Calculated properties

Formula  Case  Theory  Remark  O–S bond length [Å]  Δz above the uppermost heavy atom of the adsorbate-free surface [Å]
surface-hydroxylated anatase TiO<sub>2</sub>(001) (4.7 OH_t/nm²)  O atom (in CH3O3S; bonded to S) of the adsorbed product of the step OH* + MeSO3H → O3SMe* + H2O, coverage = 0.78/nm2  r2SCAN+rVV10  the real surface's full reconstruction is left out; the product may have lower forms  1.42  2.2